Computed values

| Formula | System | Functional | Remark | Result |
|---|---|---|---|---|
| F_O in amorphous Ga-Zn oxide (Ga:Zn = 1:2) | O site originally coordinated by two Ga at 1.83 and 1.85 Å and one Zn at 1.99 Å | HISS | a learned potential made the glass; not checked against measurements; one site in one model | transition level ε(+/-) measured down from the CBM -0.24 eV |
| O_i in a-In-Ga-Zn-O (In:Ga:Zn = 5:1:6) | at a site where it rests at charge 0 as a peroxide ion, with O bonded to In at 2.20 Å, In at 2.28 Å, In at 2.55 Å, and O bonded to In at 2.23 Å, In at 2.28 Å, Zn at 2.40 Å | HSE06 (relaxed in HSE06) | a learned potential made the glass; not checked against measurements, and a related check on crystals missed; one site in one model | transition level ε(0/-) measured down from the CBM 0.05 eV; transition level ε(0/-) measured from the VBM 2.24 eV |
| +2 charged peroxide defect (self-trapped holes) in amorphous In₂O₃ | located within a few Å of an O atom contributing to the VBM, whose bonds to In were originally 2.09, 2.15 and 2.25 Å long | HSE06 (relaxed in HSE06) | a learned potential made the glass; not checked against measurements, and a related check on crystals missed; one site in one model | transition level ε(2+/0) measured down from the CBM 1.04 eV; transition level ε(2+/0) measured from the VBM 1.18 eV |
| O_i in a-In-Ga-Zn-O (In:Ga:Zn = 1:4:1) | at a site where it rests at charge 0 as a peroxide ion, with O bonded to Ga at 1.84 Å, Zn at 2.04 Å, and O bonded to In at 2.22 Å, Ga at 2.28 Å | HSE06 (relaxed in HSE06) | a learned potential made the glass; not checked against measurements, and a related check on crystals missed; the RPA puts such levels lower in energy; one site in one model; includes a lasting rearrangement of the glass | transition level ε(0/2-) measured down from the CBM 1.59 eV |
| N on O's site in amorphous InGaZnO4 (cooled at 3 K/ps) | at an O site originally bonded to Zn at 1.96 Å, Ga at 2.02 Å, In at 2.19 Å, In at 2.26 Å | DD-PBE0 | a learned potential made the glass; not checked against measurements, and a related check on crystals missed; a single hole may be bound too weakly; one site in one model | transition level ε(+/0) measured down from the CBM 1.13 eV; transition level ε(0/-) measured down from the CBM 1.55 eV; transition level ε(+/0) measured from the VBM 2.30 eV; transition level ε(0/-) measured from the VBM 1.88 eV |
| F on O's site in amorphous In-Ga-Zn oxide (In:Ga:Zn = 1:3:2) | at an O site originally bonded to Ga at 1.85 Å, In at 2.06 Å, In at 2.12 Å, Zn at 2.47 Å | HSE06 (relaxed in HSE06) | a learned potential made the glass; not checked against measurements; one site in one model; the ion has left its site, so it's more like an interstitial near a neutral vacancy | transition level ε(+/-) measured down from the CBM -0.38 eV |
| N_O in amorphous In-Ga-Zn-O (In:Ga:Zn = 4:1:1) | O site originally coordinated by three In atoms at 2.07, 2.10 and 2.23 Å | r2SCAN | a learned potential made the glass; not checked against measurements, and a related check on crystals missed; a single hole may be bound too weakly; one site in one model | transition level ε(+/0) measured down from the CBM -0.10 eV; transition level ε(0/-) measured down from the CBM 0.08 eV; transition level ε(+/0) measured from the VBM 1.21 eV; transition level ε(0/-) measured from the VBM 1.03 eV |
| V_O in a-In-Ga-Zn-O (In:Ga:Zn = 3:2:1) | averaged over 4 sites whose O site has 3 In and 1 Ga neighbours | HSE06 | a learned potential made the glass; not checked against measurements; the RPA puts such levels lower in energy; some of its traps are shallow in r2SCAN, and may ionise in a larger cell | position of the +2/0 charge-state transition below the conduction band bottom, once each charge state has taken any downhill hop -0.36 eV |
| N_O in amorphous In-Ga oxide (In:Ga = 1:1) | O site originally coordinated by two Ga at 1.88 and 1.93 Å and one In at 2.17 Å | HISS | a learned potential made the glass; not checked against measurements, and a related check on crystals missed; a single hole may be bound too weakly; one site in one model | transition level ε(+/0) measured down from the CBM 0.83 eV; transition level ε(0/-) measured down from the CBM 1.10 eV; transition level ε(+/0) measured from the VBM 2.96 eV; transition level ε(0/-) measured from the VBM 2.68 eV |
| self-trapped holes (a peroxide at charge +2) in amorphous In-Ga-Zn oxide (In:Ga:Zn = 2:1:1) | on atoms within a few Å of an O site at the top of the valence band, originally bonded to Zn at 1.92 Å, In at 2.06 Å, In at 2.13 Å | DD-PBE0 | a learned potential made the glass; not checked against measurements, and a related check on crystals missed; one site in one model | transition level ε(2+/0) measured down from the CBM 1.81 eV; transition level ε(2+/0) measured from the VBM 1.35 eV |
| hydrogen interstitial defect in a-In-Zn-O, In/Zn = 1/5 | 150-atom supercell, sample 1 | HSE06 (relaxed in HSE06) | a learned potential made the glass; not checked against measurements; the RPA puts such levels lower in energy | (+1/-1) transition level below the conduction band minimum (most stable site for each charge state, hydride only for charge -1) -0.99 eV; defect level +1/-1 below EC (positive = below the CBM), with each charge state at its minimum-energy site -0.68 eV |
| oxygen vacancy (V_O) in amorphous indium zinc oxide with In:Zn = 1:2 | 156-atom supercell, sample 5 | HSE06 | a learned potential made the glass; not checked against measurements; the RPA puts such levels lower in energy | defect level +2/0 below EC (positive = below the CBM), with each charge state at its minimum-energy site -0.18 eV |
| Sb substituting for B in free-standing single-layer h-BN | - | rev-vdW-DF2 | the conduction band edge is a weakly bound state; such values missed their lab check | transition level ε(0/-) measured down from the CBM -0.24 eV |
| N_O in amorphous In-Ga-Zn-O (In:Ga:Zn = 2:1:3) | O site, original bond lengths 1.87 Å (Ga) and 1.97, 2.02, 2.20 Å (Zn) | HSE06 | a learned potential made the glass; not checked against measurements, and a related check on crystals missed; the RPA puts such levels lower in energy; one site in one model | transition level ε(+/-) measured down from the CBM 0.76 eV |
| oxygen interstitial defect in a-In-Ga-O, In/Ga = 1/2 | site relaxing to an O–O peroxide dimer in the 0 charge state, with neighbors Ga at 1.83 Å and In at 2.26 Å on one end, two In at 2.14 and 2.45 Å on the other | HISS | a learned potential made the glass; not checked against measurements, and a related check on crystals missed; one site in one model; includes a lasting rearrangement of the glass | transition level ε(0/2-) measured down from the CBM 1.53 eV; transition level ε(0/2-) measured from the VBM 2.26 eV |
| N_O in amorphous Ga-Zn oxide (Ga:Zn = 1:5) | O site originally coordinated by two Ga at 1.82 and 1.84 Å and one Zn at 1.98 Å | HSE06 | a learned potential made the glass; not checked against measurements, and a related check on crystals missed; the RPA puts such levels lower in energy; one site in one model | transition level ε(+/-) measured down from the CBM 1.81 eV |